DFT results

When the aluminum bromide AlBr3 [#14] is calculated with r2SCAN+SOC, the valence-band spin splitting Δv is 0.00 meV, the valence-band spin-splitting coefficient α is 0.00 eV Å, the conduction-band spin splitting Δc is 0.00 meV and the conduction band spin splitting parameter αc is 0.00 eV Å. We ran r2SCAN+SOC on KICl2 [P21/c] and found that its valence-band spin splitting Δv is 0.00 meV, its valence-band spin-splitting coefficient α is 0.00 eV Å, its conduction-band spin splitting Δc is 0.00 meV and its conduction band spin splitting parameter αc is 0.00 eV Å.